Relaxed structures from a DFT study of Ge on Al's site at the Sb core of the 90° Shockley partial in AlSb (F-43m)

They can include metastable forms and reference structures, such as a clean host or a free molecule. Learned potentials proposed many of the starting structures, and made any amorphous part.

The defect in the dipole's cell (Al287GeSb288, charge -2, net moment 1 μB), relaxed in r2SCAN:
576
Lattice="21.3824 -21.4636 0.0156 23.9224 21.4636 -0.0279 0 0 17.4789" pbc="T T T"
Sb 22.234 -18.341 0.047
Al 24.732 -17.434 0.034
Sb 17.037 -14.787 0.022
Sb 24.626 -14.755 0.016
Al 19.569 -13.877 0.021
Sb 11.955 -11.207 0.015
Sb 19.557 -11.192 0.012
Al 22.087 -10.29 0.005
Sb 22.143 -7.61 0.002
Al 9.382 -6.674 0.017
Sb 39.505 -4.16 0.03
Sb 9.29 -3.993 0.026
Al 4.191 -3.117 0.032
Sb 38.516 3.023 0.021
Al 41.046 3.987 0.016
Al 35.851 7.534 -0.005
Sb 20.737 10.258 -0.012
Sb 28.261 10.294 -0.013
Al 23.235 11.178 -0.012
Al 30.796 11.188 -0.015
Sb 23.205 13.851 -0.002
Sb 30.777 13.871 -0.011
Al 18.206 14.652 -0.005
Al 25.71 14.761 -0.003
Sb 25.604 17.434 0.008
Al 20.561 18.312 0.011
Sb 3.808 -0.45 0.127
Sb 41.584 -0.484 0.075
Al 8.667 0.434 0.07
Al 39.005 0.363 0.148
Al 1.261 0.455 0.088
Al 15.091 0.664 0.317
Al 12.73 0.659 1.405
Sb 13.335 -3.904 2.021
Al 34.045 0.362 2.046
Al 13.272 -6.613 2.118
Sb 35.865 -4.257 2.122
Sb 31.451 -0.452 2.114
Sb 34.499 3.032 2.143
Sb 11.927 3.168 2.054
Al 7.06 4.085 2.147
Al 14.373 4.144 2.139
Al 9.47 7.649 2.111
Sb 18.444 -18.349 2.232
Al 20.96 -17.438 2.226
Sb 20.852 -14.761 2.206
Sb 28.361 -14.714 2.168
Al 15.733 -13.917 2.209
Al 23.368 -13.86 2.198
Sb 15.748 -11.208 2.193
Sb 23.346 -11.182 2.188
Sb 30.83 -11.161 2.151
Al 10.699 -10.251 2.203
Al 18.287 -10.297 2.199
Al 25.857 -10.265 2.183
Al 33.346 -10.329 2.162
Sb 33.348 -7.679 2.161
Sb 18.344 -7.605 2.201
Sb 25.909 -7.592 2.176
Sb 10.718 -7.532 2.198
Al 35.865 -6.882 2.158
Al 20.89 -6.714 2.189
Al 28.424 -6.689 2.163
Sb 5.507 -3.992 2.221
Sb 21.036 -4.034 2.194
Sb 28.558 -4.015 2.158
Al 38.301 -3.274 2.233
Al 15.982 -3.083 2.158
Al 23.586 -3.12 2.178
Al 31.077 -3.109 2.154
Sb 16.548 -0.461 2.249
Sb 23.891 -0.451 2.192
Al 19.044 0.425 2.209
Al 42.785 0.448 2.249
Al 26.44 0.472 2.17
Sb 4.602 3.12 2.2
Sb 19.286 3.099 2.174
Sb 26.79 3.14 2.165
Al 37.143 3.844 2.196
Al 21.794 4.011 2.176
Al 29.353 4.038 2.159
Sb 37.122 6.579 2.183
Sb 21.923 6.686 2.171
Sb 29.475 6.722 2.164
Sb 14.443 6.786 2.164
Al 16.961 7.59 2.163
Al 24.435 7.607 2.171
Al 32.032 7.593 2.163
Sb 16.98 10.242 2.156
Sb 24.486 10.285 2.175
Sb 32.081 10.295 2.168
Al 19.481 11.128 2.171
Al 27.005 11.198 2.175
Sb 19.455 13.786 2.18
Sb 26.988 13.878 2.183
Al 21.934 14.733 2.181
Al 29.513 14.789 2.182
Sb 21.821 17.404 2.191
Al 24.302 18.328 2.188
Sb 23.939 20.998 2.219
Al 8.034 -3.042 2.252
Al 5.121 0.466 2.281
Sb 37.901 -0.654 2.375
Sb 7.721 -0.366 2.424
Sb 12.77 -0.411 3.936
Sb 35.207 -0.649 4.199
Al 29.603 -10.271 4.341
Sb 29.635 -7.605 4.346
Sb 14.515 -7.539 4.341
Al 32.149 -6.745 4.342
Sb 32.231 -4.082 4.332
Al 34.75 -3.266 4.311
Al 27.354 -3.099 4.344
Al 12.175 -3.011 4.265
Sb 27.691 -0.434 4.334
Al 30.246 0.469 4.31
Sb 15.54 3.104 4.303
Sb 30.619 3.134 4.338
Al 18.044 3.99 4.348
Al 33.226 3.964 4.334
Al 10.728 4.122 4.263
Sb 18.165 6.663 4.347
Sb 33.293 6.665 4.346
Sb 10.714 6.779 4.282
Al 13.21 7.644 4.345
Sb 13.21 10.29 4.34
Al 15.735 11.1 4.342
Sb 15.728 13.741 4.334
Sb 22.241 -18.335 4.408
Al 24.742 -17.428 4.399
Sb 17.044 -14.791 4.393
Sb 24.628 -14.753 4.381
Al 19.573 -13.881 4.392
Al 27.127 -13.843 4.368
Sb 11.959 -11.208 4.384
Sb 19.563 -11.197 4.379
Sb 27.098 -11.169 4.362
Al 14.484 -10.254 4.368
Al 22.091 -10.293 4.373
Sb 22.15 -7.614 4.367
Al 17.079 -6.676 4.384
Al 24.673 -6.694 4.359
Al 9.464 -6.551 4.389
Sb 39.531 -4.163 4.409
Sb 17.183 -3.986 4.392
Sb 24.825 -4.021 4.355
Sb 9.495 -3.816 4.4
Al 4.156 -3.126 4.394
Al 19.776 -3.125 4.377
Sb 3.785 -0.456 4.399
Al 15.271 0.415 4.407
Al 22.684 0.445 4.399
Al 1.253 0.46 4.405
Sb 38.525 3.024 4.39
Sb 23.022 3.113 4.36
Sb 8.234 3.259 4.364
Al 25.554 4.038 4.353
Al 41.051 3.986 4.388
Sb 25.691 6.72 4.353
Al 35.856 7.535 4.365
Al 20.672 7.565 4.354
Al 28.225 7.631 4.35
Sb 20.717 10.235 4.356
Sb 28.288 10.32 4.356
Al 23.217 11.164 4.358
Al 30.827 11.232 4.354
Sb 23.188 13.838 4.366
Sb 30.845 13.937 4.359
Al 18.212 14.653 4.371
Al 25.693 14.751 4.365
Sb 25.576 17.424 4.373
Al 20.579 18.311 4.386
Sb 20.135 -0.462 4.454
Sb 41.619 -0.483 4.454
Al 39.049 0.366 4.514
Al 8.829 0.671 4.706
Al 11.187 0.654 5.785
Al 34.069 0.357 6.434
Sb 11.904 3.172 6.431
Sb 15.749 -11.209 6.549
Sb 30.832 -11.172 6.521
Al 25.858 -10.264 6.543
Al 33.34 -10.315 6.536
Sb 33.348 -7.668 6.529
Sb 25.909 -7.589 6.543
Al 35.866 -6.872 6.531
Al 28.425 -6.683 6.528
Al 13.266 -6.613 6.546
Sb 35.872 -4.247 6.519
Sb 21.048 -4.045 6.545
Sb 28.561 -4.01 6.528
Sb 13.323 -3.902 6.539
Al 23.597 -3.126 6.542
Al 31.082 -3.107 6.511
Sb 23.949 -0.462 6.548
Sb 31.463 -0.45 6.487
Al 26.481 0.472 6.525
Sb 34.505 3.031 6.516
Sb 19.255 3.091 6.539
Sb 26.801 3.141 6.534
Al 14.397 4.038 6.501
Al 21.776 3.999 6.537
Al 29.361 4.039 6.525
Sb 14.429 6.707 6.515
Sb 21.914 6.676 6.537
Sb 29.478 6.723 6.534
Al 9.474 7.632 6.482
Al 16.94 7.565 6.529
Al 24.427 7.599 6.535
Al 32.035 7.591 6.534
Sb 16.972 10.224 6.529
Sb 24.479 10.277 6.54
Sb 32.081 10.294 6.539
Al 19.476 11.118 6.543
Al 26.998 11.187 6.539
Sb 26.974 13.864 6.545
Al 29.497 14.768 6.537
Sb 18.452 -18.35 6.603
Al 20.967 -17.44 6.595
Sb 20.857 -14.761 6.578
Sb 28.356 -14.711 6.568
Al 15.734 -13.917 6.571
Al 23.372 -13.861 6.569
Sb 23.347 -11.181 6.559
Al 10.698 -10.253 6.566
Al 18.29 -10.305 6.561
Sb 18.353 -7.618 6.551
Sb 10.715 -7.536 6.57
Al 20.897 -6.721 6.551
Sb 5.478 -4.022 6.566
Al 38.312 -3.263 6.594
Al 7.993 -3.064 6.566
Al 15.936 -3.051 6.599
Al 18.821 0.434 6.621
Al 4.895 0.453 6.627
Al 42.845 0.451 6.616
Sb 4.589 3.129 6.575
Al 37.148 3.845 6.563
Al 7.058 4.09 6.575
Sb 37.123 6.579 6.553
Sb 19.457 13.778 6.554
Al 21.937 14.732 6.555
Sb 21.831 17.404 6.571
Al 24.314 18.333 6.568
Sb 24.012 21.011 6.593
Sb 37.917 -0.645 6.706
Sb 7.385 -0.443 6.663
Sb 16.212 -0.377 6.769
Sb 11.153 -0.436 8.297
Al 11.806 -3.036 8.626
Sb 35.215 -0.632 8.616
Al 10.739 4.109 8.629
Al 27.114 -13.811 8.74
Sb 27.093 -11.147 8.732
Al 14.493 -10.289 8.737
Al 22.089 -10.288 8.744
Al 29.604 -10.269 8.705
Sb 14.547 -7.59 8.707
Sb 22.145 -7.608 8.742
Sb 29.635 -7.604 8.711
Al 17.102 -6.709 8.738
Al 24.672 -6.697 8.731
Al 32.147 -6.744 8.708
Sb 32.227 -4.082 8.698
Sb 17.24 -4.031 8.732
Sb 24.823 -4.021 8.733
Al 34.731 -3.236 8.686
Al 19.81 -3.143 8.733
Al 27.356 -3.099 8.716
Sb 20.175 -0.481 8.727
Sb 27.68 -0.433 8.715
Al 22.706 0.443 8.716
Al 30.235 0.469 8.673
Sb 8.297 3.125 8.728
Sb 23.011 3.112 8.721
Sb 30.618 3.132 8.71
Sb 15.623 3.253 8.721
Al 33.231 3.948 8.712
Al 25.544 4.033 8.715
Al 18.117 4.064 8.726
Sb 18.199 6.717 8.716
Sb 25.677 6.711 8.721
Sb 33.294 6.655 8.72
Sb 10.705 6.765 8.667
Al 35.853 7.533 8.735
Al 13.212 7.612 8.697
Al 20.701 7.595 8.723
Al 28.21 7.613 8.718
Sb 13.21 10.266 8.697
Sb 20.737 10.258 8.727
Sb 28.261 10.294 8.725
Al 15.729 11.094 8.714
Al 23.235 11.178 8.728
Al 30.795 11.188 8.724
Sb 15.721 13.745 8.709
Sb 23.205 13.851 8.737
Sb 30.776 13.872 8.728
Al 18.211 14.647 8.741
Al 25.71 14.761 8.737
Sb 25.604 17.434 8.748
Sb 22.234 -18.34 8.787
Al 24.732 -17.433 8.774
Sb 17.043 -14.782 8.761
Sb 24.627 -14.755 8.756
Al 19.573 -13.874 8.761
Sb 11.956 -11.207 8.755
Sb 19.56 -11.189 8.752
Al 9.381 -6.674 8.757
Sb 39.515 -4.168 8.779
Sb 9.289 -3.992 8.765
Al 4.191 -3.117 8.771
Sb 41.639 -0.487 8.796
Al 8.664 0.434 8.811
Al 39.085 0.371 8.828
Al 1.265 0.457 8.835
Sb 38.531 3.025 8.753
Al 41.053 3.993 8.754
Al 20.57 18.306 8.757
Sb 3.811 -0.45 8.871
Al 15.09 0.664 9.056
Al 12.729 0.659 10.145
Sb 13.334 -3.904 10.76
Al 34.018 0.326 10.814
Sb 11.927 3.168 10.793
Sb 20.852 -14.761 10.946
Sb 28.361 -14.714 10.908
Al 15.732 -13.921 10.947
Al 23.368 -13.86 10.937
Sb 15.747 -11.21 10.932
Sb 23.347 -11.182 10.927
Sb 30.83 -11.16 10.889
Al 10.699 -10.252 10.942
Al 18.287 -10.298 10.938
Al 25.858 -10.266 10.921
Al 33.348 -10.337 10.899
Sb 33.344 -7.683 10.891
Sb 18.343 -7.606 10.94
Sb 25.909 -7.592 10.916
Sb 10.718 -7.533 10.937
Al 35.859 -6.896 10.922
Al 20.889 -6.714 10.928
Al 28.425 -6.692 10.897
Al 13.272 -6.613 10.857
Sb 35.882 -4.248 10.89
Sb 21.034 -4.033 10.933
Sb 28.564 -4.018 10.905
Al 15.981 -3.083 10.896
Al 23.583 -3.119 10.915
Al 31.08 -3.1 10.864
Sb 23.889 -0.45 10.925
Sb 31.428 -0.448 10.862
Al 19.044 0.424 10.946
Al 26.438 0.474 10.895
Sb 34.503 3.004 10.903
Sb 4.602 3.121 10.94
Sb 19.286 3.098 10.91
Sb 26.788 3.141 10.901
Al 37.146 3.833 10.93
Al 21.794 4.01 10.914
Al 29.351 4.037 10.893
Al 7.06 4.085 10.887
Al 14.373 4.143 10.877
Sb 37.121 6.571 10.92
Sb 21.923 6.685 10.91
Sb 29.474 6.721 10.902
Sb 14.443 6.785 10.902
Al 9.47 7.648 10.851
Al 16.963 7.582 10.902
Al 24.435 7.607 10.909
Al 32.032 7.594 10.902
Sb 16.985 10.232 10.895
Sb 24.486 10.285 10.914
Sb 32.081 10.295 10.907
Al 19.485 11.124 10.914
Al 27.005 11.198 10.914
Sb 19.462 13.782 10.923
Sb 26.988 13.878 10.923
Al 21.94 14.732 10.923
Al 29.513 14.79 10.921
Sb 21.829 17.403 10.937
Al 24.308 18.33 10.931
Sb 18.443 -18.349 10.973
Al 20.959 -17.439 10.967
Sb 5.507 -3.991 10.961
Al 38.332 -3.237 10.973
Al 8.033 -3.042 10.992
Sb 37.925 -0.627 10.997
Sb 16.548 -0.461 10.988
Al 42.783 0.447 10.995
Al 5.119 0.466 11.026
Sb 23.939 20.999 10.966
Sb 7.719 -0.366 11.165
Sb 12.771 -0.411 12.675
Al 12.175 -3.011 13.004
Sb 35.185 -0.656 13.005
Al 30.207 0.476 13.043
Sb 15.54 3.103 13.042
Al 10.729 4.121 13.003
Sb 10.714 6.778 13.021
Sb 22.24 -18.335 13.15
Al 24.741 -17.428 13.139
Sb 17.04 -14.796 13.133
Sb 24.628 -14.752 13.121
Al 19.57 -13.884 13.131
Al 27.128 -13.843 13.107
Sb 11.958 -11.212 13.123
Sb 19.561 -11.2 13.118
Sb 27.099 -11.168 13.101
Al 14.483 -10.257 13.107
Al 22.089 -10.295 13.112
Al 29.605 -10.273 13.081
Sb 22.148 -7.616 13.106
Sb 29.631 -7.603 13.085
Sb 14.514 -7.541 13.08
Al 32.158 -6.783 13.082
Al 17.078 -6.677 13.123
Al 24.671 -6.696 13.098
Al 9.464 -6.551 13.128
Sb 39.537 -4.158 13.144
Sb 32.202 -4.1 13.073
Sb 17.181 -3.987 13.131
Sb 24.821 -4.022 13.094
Sb 9.495 -3.816 13.139
Ge 34.718 -3.265 13.06
Al 4.159 -3.125 13.135
Al 19.774 -3.125 13.115
Al 27.347 -3.098 13.081
Sb 3.779 -0.456 13.144
Sb 27.664 -0.432 13.07
Al 15.272 0.414 13.147
Al 22.684 0.445 13.135
Sb 38.519 3.021 13.129
Sb 23.02 3.112 13.099
Sb 30.609 3.135 13.077
Sb 8.234 3.259 13.104
Al 18.046 3.985 13.087
Al 25.551 4.038 13.09
Al 33.218 3.963 13.072
Al 41.048 3.981 13.128
Sb 18.168 6.657 13.085
Sb 25.69 6.719 13.092
Sb 33.29 6.664 13.085
Al 35.855 7.529 13.102
Al 13.21 7.639 13.084
Al 20.674 7.562 13.094
Al 28.224 7.631 13.088
Sb 20.721 10.231 13.098
Sb 13.21 10.286 13.08
Sb 28.288 10.319 13.095
Al 15.739 11.079 13.081
Al 23.22 11.163 13.099
Al 30.826 11.234 13.092
Sb 15.742 13.721 13.073
Sb 23.192 13.837 13.108
Sb 30.845 13.938 13.098
Al 18.22 14.653 13.109
Al 25.695 14.751 13.106
Sb 25.579 17.424 13.116
Al 20.586 18.318 13.127
Sb 20.135 -0.462 13.192
Sb 41.581 -0.482 13.19
Al 38.99 0.355 13.208
Al 1.245 0.459 13.154
Al 8.83 0.67 13.445
Al 11.189 0.654 14.525
Al 35.855 -6.909 15.249
Sb 35.864 -4.263 15.244
Sb 31.381 -0.45 15.234
Al 33.952 0.338 15.178
Sb 34.486 3.008 15.245
Sb 11.904 3.172 15.17
Al 14.398 4.037 15.241
Al 9.473 7.628 15.222
Sb 18.447 -18.352 15.345
Al 20.963 -17.443 15.336
Sb 20.853 -14.764 15.318
Sb 28.354 -14.712 15.308
Al 15.728 -13.924 15.31
Al 23.369 -13.863 15.309
Sb 15.745 -11.214 15.288
Sb 23.345 -11.184 15.298
Sb 30.829 -11.176 15.262
Al 10.698 -10.254 15.304
Al 18.287 -10.308 15.3
Al 25.856 -10.267 15.283
Al 33.339 -10.331 15.278
Sb 33.337 -7.682 15.279
Sb 18.351 -7.62 15.29
Sb 25.904 -7.592 15.283
Sb 10.716 -7.537 15.309
Al 20.895 -6.723 15.29
Al 28.42 -6.691 15.273
Al 13.266 -6.613 15.285
Sb 5.48 -4.022 15.307
Sb 21.044 -4.046 15.283
Sb 28.555 -4.018 15.261
Sb 13.323 -3.903 15.278
Al 38.31 -3.254 15.315
Al 7.994 -3.064 15.306
Al 15.936 -3.051 15.339
Al 23.592 -3.127 15.281
Al 31.072 -3.107 15.28
Sb 23.941 -0.462 15.289
Al 26.469 0.475 15.269
Sb 4.589 3.129 15.314
Sb 19.256 3.09 15.28
Sb 26.795 3.143 15.274
Al 37.133 3.832 15.302
Al 21.776 3.997 15.277
Al 29.355 4.041 15.265
Al 7.058 4.09 15.315
Sb 37.115 6.569 15.293
Sb 14.429 6.706 15.255
Sb 21.915 6.674 15.278
Sb 29.476 6.724 15.272
Al 16.943 7.555 15.268
Al 24.428 7.597 15.275
Al 32.032 7.597 15.269
Sb 16.978 10.212 15.266
Sb 24.481 10.275 15.281
Sb 32.08 10.297 15.276
Al 19.478 11.117 15.281
Al 26.999 11.186 15.279
Sb 19.46 13.779 15.293
Sb 26.976 13.863 15.286
Al 21.939 14.734 15.294
Al 29.498 14.767 15.277
Sb 21.833 17.408 15.311
Al 24.315 18.336 15.308
Sb 23.982 21.011 15.337
Sb 7.386 -0.443 15.403
Al 18.823 0.433 15.362
Al 42.802 0.445 15.364
Al 4.898 0.453 15.366
Sb 37.891 -0.64 15.453
Sb 16.213 -0.378 15.509
Sb 11.155 -0.436 17.036
Sb 35.186 -0.634 17.296
Al 29.602 -10.272 17.447
Sb 14.547 -7.59 17.447
Al 34.718 -3.239 17.425
Al 11.807 -3.036 17.366
Al 30.207 0.475 17.441
Sb 30.611 3.135 17.449
Al 33.221 3.959 17.438
Al 10.74 4.108 17.368
Sb 10.705 6.764 17.407
Al 13.212 7.61 17.437
Sb 13.209 10.264 17.44
Al 15.73 11.089 17.442
Sb 15.721 13.738 17.434
Al 27.113 -13.812 17.48
Sb 27.091 -11.148 17.472
Al 14.492 -10.29 17.476
Sb 29.632 -7.607 17.454
Al 17.102 -6.71 17.478
Al 24.67 -6.698 17.472
Al 32.143 -6.749 17.462
Sb 32.218 -4.088 17.451
Sb 17.24 -4.031 17.472
Sb 24.818 -4.022 17.468
Al 19.81 -3.143 17.474
Al 27.351 -3.101 17.455
Sb 20.175 -0.481 17.469
Sb 27.662 -0.434 17.461
Al 22.706 0.443 17.461
Sb 8.297 3.124 17.467
Sb 23.011 3.111 17.463
Sb 15.624 3.253 17.462
Al 25.543 4.032 17.459
Al 18.118 4.064 17.467
Sb 18.199 6.717 17.459
Sb 25.677 6.71 17.462
Sb 33.289 6.663 17.452
Al 20.701 7.595 17.463
Al 28.21 7.613 17.459
